Computed values

YPSe₄ (P1̄, No. 2), at 1 GPa / HSE06+D3 / lowest optical phonon at the zone centre (negative if imaginary): 56.33 cm⁻¹
HfTiMn₄ (F4̄3m, No. 216) / mBEEF (remark: doubtful) / theoretical band gap: 0.00 eV